Computed values

RPBE run on ZrGeO4 (I-4m2) finished: electron band mass = 0.65 m_e